DFT results

formula  symmetry  method  remark  total magnetization per formula unit [Bohr magnetons]  maximum on-site magnetic moment [Bohr magnetons]
β-TiCl3  P63/mcm  RPBE//rev-vdW-DF2  has imaginary modes; open d shells are described poorly without a U; only collinear orders in a small cell were searched  0.17  0.15
titanium oxide Ti₅O₉  P1̄  RPBE//rev-vdW-DF2  open d shells are described poorly without a U; only collinear orders in a small cell were searched  1.01  0.32